Q: What does r²SCAN molecular dynamics give for the recoil ejection of MoCl from the surface of monolayer MoS2 with Cl substituting for S at 8.6 per nm² (outward-normal kick to the whole MoCl group incl. shared ligands, 3 Mo-S, 2 Mo-Cl and 2 Cl-Mo bonds to the surface, Mo 1.97 Å below the highest atom, 1.40 nm² cell, 0 K, one trajectory, 12.84 eV recoil, departing fragment = kicked atoms plus ligands that stayed on them, minus any that broke away)?
A: The surface-normal kinetic energy of the escaping fragment at 13.7 fs is 9.48 eV, the surface-normal kinetic energy of the escaping fragment at 27.91 fs is 5.45 eV, the surface-normal kinetic energy of the escaping fragment at 47.71 fs is 3.97 eV, the surface-normal kinetic energy of the escaping fragment at 68.32 fs is 3.63 eV, the surface-normal kinetic energy of the escaping fragment at 92.84 fs is 2.94 eV and the surface-normal kinetic energy of the escaping fragment at 117.77 fs is 2.18 eV.